Calculated properties

crystal; space group; case; functional; remark; result
near-interfacial V_O defect with one Se atom added, a-SiO2 on a-InGaZnO4; -; 1.3 Å into the amorphous InGaZnO4 from interface 1; HSE06; "one site in one model; a metastable level; the glass itself may hold the carrier; the passivant doesn't stay bonded at the defect; includes a wider rearrangement of the stack; an unsure charge correction; this method missed its lab check"; "E(+6/+5) − E_V, with E_V of amorphous InGaZnO4 2.25 eV; E(+5/+4) − E_V, with E_V of amorphous InGaZnO4 0.59 eV"
reaction MoHCp2* → MoCp2* + H* on Si-terminated Mo5Si3(110); -; -; r2SCAN+rVV10//rev-vdW-DF2; the same calculation in rev-vdW-DF2 missed its lab check; activation barrier relative to the adsorbed reactant 0.65 eV
corundum (Al2O3); -; complex of substitutional Ga on the Al site and Cu at an interstitial site (Ga_Al–Cu_i), charge 0, spin 1/2, about C3 symmetry, nucleus: O with 3 Al at 1.80 to 1.90 Å and 1 Cu at 2.16 Å, 2.31 Å from the atom with the most spin, mean of 3 alike; PBEsol on HSE06 geometries; this charge is never the stable one; "¹⁷O isotropic hyperfine coupling constant -135 MHz; ¹⁷O dipolar hyperfine coupling T (A∥ = a_iso + 2T) -16.6 MHz; ¹⁷O quadrupole coupling constant -1.77 MHz; N↑ − N↓ in the atom's Voronoi cell 0.110 electrons"
Si(100)-(2×1), with one Br on each dimer atom; -; one impact of a neutral 25 eV Ne atom, incident along the normal, aimed at a point 0.1 Å from the highest Si atom, on a line that passes 0.77 Å from Br 2.1 Å above the top and 0.10 Å from Si at the top, slab at 0 K, depths below the host's highest atom, negative above it; r2SCAN molecular dynamics; one trajectory, not a mean; "lattice kinetic energy of the slab at time 0.8 fs 0.00 eV; lattice kinetic energy of the slab at time 5 fs 0.00 eV; lattice kinetic energy of the slab at time 9.3 fs 0.01 eV; lattice kinetic energy of the slab at time 13.8 fs 0.28 eV; lattice kinetic energy of the slab at time 17.3 fs 2.14 eV; lattice kinetic energy of the slab at time 21.1 fs 6.17 eV"
polar orthorhombic (Pca21) ZrO2 with Ge on 6.25% of the cation sites and Sn on 6.25% of the cation sites; -; stress-free, one quasi-random Zr28Ge2Sn2O64 cell, uniform polarization reversal with oxygen crossing the cation planes, through Pbcm; r2SCAN+rVV10; not checked against measurements; "transition-state energy for polarization switching, relative to the initial polar state 144.1 meV per formula unit; energy offset of the reversed-polarization state from the starting state, without dopant migration 0.1 meV per formula unit; spontaneous polarization P_s (half the switched charge along c) 81.8 μC/cm²"
Aurivillius-phase SrBi2Ta2O9; Cmc21; substitutional Ag on the Bi site (Ag_Bi); r2SCAN; -; "minimum Ag–O interatomic distance in charge state +3 1.99 Å; Ag off-site displacement, q = +3 0.77 Å; minimum Ag–O interatomic distance in charge state +2 2.00 Å; Ag off-site displacement, q = +2 0.68 Å; minimum Ag–O interatomic distance in charge state 0 1.99 Å; Ag off-site displacement, q = 0 1.03 Å"
cassiterite (SnO2); -; complex of substitutional Ta on the Sn site and a Sn-site vacancy (Ta_Sn–V_Sn), charge -2, spin 1/2, about C1 symmetry, nucleus: Ta with 6 O at 1.82 to 2.15 Å, part of the defect, 5.03 Å from the atom with the most spin; HSE06; "transition-metal guests' couplings missed their lab check; the PAW potential made test molecules' isotropic parts too large; the isotropic part lacks core polarization; in a test radical the isotropic part was over 25% off the all-electron value"; "smallest-magnitude principal value of the ¹⁸¹Ta hyperfine coupling tensor -0.10 MHz; intermediate-magnitude principal value of the ¹⁸¹Ta hyperfine coupling tensor 0.11 MHz; principal ¹⁸¹Ta hyperfine coupling constant (largest in magnitude) -0.13 MHz"
GaAs; -; complex of substitutional Zn on the Ga site and a Ga-site vacancy (Zn_Ga–V_Ga), in the lowest form on its migration path; HSE06; "the pair may not be bound; a rival form or path lies close; the same calculation in r2SCAN missed its lab check"; "Ω_rel for q = -4 with E_F at the valence-band maximum -11.0 Å3; relaxation volume (charge state -4, electron reservoir at the CBM) -86.0 Å3"
gaseous MoH2Cl; -; name: chlorodihydridomolybdenum; G0W0@ωB97X-D3(BJ)//ωB97X-D3(BJ); not checked against measurements; "negative of the energy of occupied level 7 relative to vacuum, counted from the highest, degenerate levels grouped 11.9 eV; negative of the energy of occupied level 8 relative to vacuum, counted from the highest, degenerate levels grouped 12.0 eV; negative of the energy of occupied level 9 relative to vacuum, counted from the highest, degenerate levels grouped 12.5 eV; negative of the energy of occupied level 10 relative to vacuum, counted from the highest, degenerate levels grouped 13.1 eV; negative of the energy of occupied level 11 relative to vacuum, counted from the highest, degenerate levels grouped 24.4 eV"
gas-phase protolysis Hf(N(CH3)2)3Cp + CH3OH → Hf(N(CH3)2)2(CH3O)Cp + HN(CH3)2; -; -; ωB97X-D3(BJ); -; "activation entropy ΔS‡ at 298 K and 1 bar for the singlet pathway from isolated reactants -196.0 J/(mol K); ΔE_ZPE (singlet TS minus separated reactants) 2.5 kJ/mol"
initially bare Mo(110), then modified (added Cl: 1.2 per nm²); -; recoil ejection of MoCl from the surface, kick along the outward normal to the group MoCl as a whole with ligands that it shared with its neighbours, which has 10 Mo-Mo and 2 Cl-Mo bonds to the surface and whose Mo lies 1.92 Å below the highest atom, 0.84 nm² cell at 0 K; RPBE on r2SCAN geometries; the same calculation in r2SCAN missed its lab check on differences between elements' cohesive energies; ΔE for removal of neutral MoCl to infinity (all atoms frozen) 7.45 eV
ordered Hf0.5Zr0.5O2; Pc; complex of substitutional W on the Hf site and interstitial O (W_Hf–O_i), polar orthorhombic phase, Hf and Zr in alternate (001) planes, charge -1, spin 1/2, about C1 symmetry, nucleus: O with 1 W at 1.85 Å and 2 Zr at 2.30 to 2.38 Å, part of the defect, 1.85 Å from the atom with the most spin; HSE06; -; "¹⁷O isotropic hyperfine coupling constant 3.10 MHz; ¹⁷O dipolar hyperfine coupling T (A∥ = a_iso + 2T) 1.99 MHz; ¹⁷O quadrupole coupling constant 3.59 MHz; quadrupolar asymmetry parameter η_Q 0.26; N↑ − N↓ in the atom's Voronoi cell -0.004 electrons; s-projected spin magnetization within the atom's PAW sphere -0.001 electrons"
Hf-N scission by OH⁻ at an oxidized Hf nitride surface (aqueous, cluster model HfF3-NHHf(OH)3); -; 3 further explicit waters, etchant at 1 mol/L, hydrolysis; ωB97M-V/SMD//B3LYP-D4; "this method missed its lab check; includes the metal's uptake of water; the metal may hold too few waters; forms with a further bridge, which can be much lower, were left out"; "relative Gibbs energy of the pre-reactive complex (25 °C, separated reactants as zero) -260.6 kJ/mol; free energy change from the separate reactants to the Hf-N bond-breaking transition state at 25 °C -175.4 kJ/mol; relative Gibbs energy of the post-reaction complex (25 °C, separated reactants as zero) -271.7 kJ/mol"
N on O's site near the interface of amorphous Al2O3 on amorphous InGaZn4O7; -; 6.4 Å into the amorphous InGaZn4O7 from interface 1, at a site bonded to 1 Ga + 1 In + 2 Zn; HSE06; "one site in one model; the glass itself may hold the carrier; includes a wider rearrangement of the stack; this method missed its lab check; includes rebonding"; configuration coordinate displacement ΔQ for the +1/-1 transition 12.5 amu^½ Å
adsorbed CH3OH → adsorbed CH3O + adsorbed H on Ru(0001) bearing 3.1 Me-amd ligands per nm²; -; 1.59 nm² cell, Me-amd: N,N'-dimethylacetamidinate; r2SCAN+rVV10//rev-vdW-DF2; not checked against measurements; reaction energy relative to isolated adsorbed species, without coadsorbate interactions -0.67 eV
bare tetragonal SrTiO3(001), TiO2-ended; -; ordered monolayer of the thiol C18H38S (R-SH → RS* + H*, R = octadecyl, H* on a surface anion); optB88-vdW on rev-vdW-DF2 geometries; "not checked against measurements; a small difference, which magnifies errors; at one density or more, protons moved, so the layer isn't quite the equation's product"; energy change per molecule added on taking the packing density from 3.30 to 4.95 per nm² (negative if energy is released) -3.3 eV
atomic I adsorbed on Ni/Si-terminated NiSi(111) precovered with 1.9 Me-amd per nm²; -; 1.54 nm² cell, Me-amd: N,N'-dimethylacetamidinate; optB88-vdW//rev-vdW-DF2; "the same calculation in rev-vdW-DF2 missed its lab check on clean surfaces; the layer rearranges into a higher form than its reference, and a lower one may exist; the search may have missed a lower arrangement of the layer; the clean surface's cell may differ in width"; adsorption energy difference from the bare surface (positive if weaker) -0.04 eV
Ir(111) (clean); -; band of the up-and-down vibration of H bonded to three Ir (one mode per cell) at the reacting site before the step NMe2* + H* → HNMe2 (earlier: HNMe2 dissociates at a bond to H), 1.0 nm² cell; r2SCAN+rVV10; such values missed their lab check in r2SCAN+rVV10; "wave number (harmonic) 1200 1/cm; harmonic frequency ω of the deuterated analog (D for H) 850 1/cm"
Sb on the Si site at the Pnma NiSi(010)/Ta-terminated WC-type TaN(0001) coincidence interface; -; substituting for Si 1.0 Å from the interface plane, one solute atom per 1.42 nm², matched at 5:19 surface cells, rotated by 7.4°, TaN strained by 3.5% and -3%; r2SCAN; "not checked against measurements; an idealized interface, with no sites tried inside the TaN"; energy of the segregated solute minus that of the solute on a substitutional site in bulk NiSi -0.36 eV
Ni; Fm-3m; Ag on Ni's site next to a vacancy of Ni, in the lowest form on its migration path; PBEsol; the same calculation in RPBE missed its lab check; "algebraically smallest eigenvalue of P_ij, the elastic dipole tensor (positive if the crystal expands) 1.0 eV; intermediate eigenvalue of the elastic dipole tensor (positive for lattice expansion) 4.4 eV; elastic dipole tensor, max. principal value (> 0 for expansion) 5.1 eV"
Ti on Si's site near the interface of pseudomorphic Si0.75Ge0.25 on Si(001); -; 2.1 Å into the Si0.75Ge0.25 from interface 1, at a site bonded to 4 Si; HISS; one site in one model; 0/-1 trap level above the Si0.75Ge0.25 valence band edge 0.65 eV
2×1-reconstructed Ge(001), otherwise H-terminated; -; "reaction SnH3* + H* → SnH2* + H2(g) (elimination from an adsorbed fragment; the group's H leaves with the other site's H) at the two atoms of one dimer (Ge-SnH3 and Ge-H), 2.56 nm² cell"; transition-state theory on RPBE//r2SCAN+rVV10; not checked against measurements; "log10(k/s⁻¹) at 300 °C 2.1; log10(k/s⁻¹) at 400 °C 3.8; log10(k/s⁻¹) at 500 °C 5.1"
a shorted capacitor of polar (Pca21) Hf0.5Zr0.5O2 (001) between Mo(110) electrodes; -; 8 cation planes thick, ordered alloy, bcc Mo strained to fit the film, abrupt single-domain model, polarization counted from cubic fluorite, with Nb in place of all the outermost cations and 1/2 O added for each outermost cation at its top interface; r2SCAN+rVV10; "not checked against measurements; such voltages were far off in lab checks, mostly with the wrong sign"; built-in potential at zero displacement field (top minus bottom electron barrier) 0.39 V
fluorine-on-oxygen substitutional defect in amorphous indium-gallium-zinc oxide (In:Ga:Zn molar ratio of 4:1:1); -; mean over sites; HISS + transition-state theory with r2SCAN prefactors; "a learned potential made the glass; not checked against measurements; a lower hop is often missed; one hop doesn't show how mobile it is"; "log10 of the lowest-barrier hop rate per second, charge +1, F moving to another site, at 100 °C -9.9; log10 of the lowest-barrier hop rate per second, charge +1, F moving to another site, at 250 °C -3.2; log10 of the lowest-barrier hop rate per second, charge +1, F moving to another site, at 400 °C 0.4"
GaN; -; complex of substitutional B on the Ga site and interstitial N (B_Ga–N_i), charge 0, Cs symmetry, local vibrational mode: the 9th highest of 10, in a phonon gap; r2SCAN; its lab check passed, but had no case like this; "wave number within the harmonic approximation 416 1/cm; harmonic LVM frequency (defect nitrogen as ¹⁵N instead of ¹⁴N) 415 1/cm; harmonic local-mode frequency with boron-10 substituted for the defect's boron-11 atom 419 1/cm; harmonic vibrational frequency with one ¹⁴N atom 1.66 Å from the defect's B replaced by ¹⁵N 411 1/cm"
AlN; P63mc; Se replacing N at a mixed edge–screw threading dislocation with an a+c Burgers vector, Burgers vector 1/3⟨11-23⟩, line along [0001], glide plane (1-100), lowest core structure found, one defect per 10.0 Å of line; r2SCAN; -; "d_min(Se–X) in bulk, X = any neighboring atom, charge state +1 2.28 Å; Löwdin partial charge of Se in the bulk for the +1 charge state -0.15 e"
elementary step RuH(PF3)3* → RuH(PF3)2* + PF3* on RuAl(110) with mixed Al/Ru termination; -; -; rev-vdW-DF2; this method puts whole depositions too far uphill; reaction energy relative to isolated adsorbed species, without coadsorbate interactions -0.53 eV
a 5-layer stack of WSe2 in AbA CaC AbA BcB CaC stacking; -; sites lettered from the bottom, anions in capitals; optB86b-vdW; "not checked against measurements; sensitive to the choice of valence shells"; interlayer binding energy per unit area per interface 24.83 meV/Å^2
non-crystalline InGaZnO4; -; "O atom (bonded to 1 In, 1 Ga and 1 Zn; 3.47 Å from the defect) at an O vacancy (charge +2; the missing O was bonded to 2 In and 2 Ga; nearest metals In at 2.2 Å, Ga at 2.3 Å, Ga at 2.4 Å, In at 2.7 Å and Ga at 3.3 Å)"; LAK on r2SCAN geometries; "such values missed their lab check; a learned potential made the glass; the sign means little, as η is near 1"; C_Q(¹⁷O) 4.11 MHz
an O vacancy with added Cl near the interface of orthorhombic Hf0.5Zr0.5O2(100) on amorphous Al2O3; -; 0.0 Å into the amorphous Al2O3 from interface 1; TASK; "one site in one model; one charge is only metastable; involves a charge at which the stack's own anions bond to each other; the same calculation in HSE06 missed its lab check"; thermodynamic transition level (+3/+2) with respect to the valence band maximum of orthorhombic Hf0.5Zr0.5O2 -0.35 eV
H2_ad on the Al3Sc(111) facet terminated by both Al and Sc and already bearing N(CH3)2 at a surface density of 4.3 nm⁻²; -; 1.16 nm² cell; RPBE//rev-vdW-DF2; the same calculation in rev-vdW-DF2 missed its lab check on clean surfaces; ΔE_ads (negative for stable adsorption) -0.08 eV
(0001)-oriented β-Si3N4 covered by OH and NH species at respective areal densities of 6.0 and 6.0 per nm²; -; "etch step (*N)Si(OH)3 + H2O(g) → *NH + Si(OH)4(g) (H2O breaking the last Si-N back bond, with a neighbouring group of the surface as the proton's relay; once the site has reacted with 2 H2O), 1.50 nm² cell"; transition-state theory on RPBE//r2SCAN+rVV10; "r2SCAN+rVV10 missed its lab check on barriers; the reference surface relaxed to a lower form; the surface is metastable, as it has a lower form"; "log10(r/s⁻¹) for barrier crossing per vacant site from the gas at 1 Torr and 25 °C -26.9; log10(r/s⁻¹) for barrier crossing per vacant site from the gas at 1 Torr and 250 °C -15.2; log10(r/s⁻¹) for barrier crossing per vacant site from the gas at 1 Torr and 600 °C -8.9"